Calculated properties

We ran binary-encounter-Bethe (BEB) theory on Hartree-Fock orbitals with an ωB97M-V threshold on gaseous BiCl3 (name: bismuth trichloride) (remark: this method missed its lab check) and found that its peak total electron-impact ionisation cross-section is 13.3 Å².
We ran binary-encounter-Bethe (BEB) theory on G0W0 levels//ωB97X-D3(BJ) on gaseous CF2=CH (name: 2,2-difluorovinyl radical) (remark: this method missed its lab check) and found that its peak total electron-impact ionisation cross-section is 6.13 Å².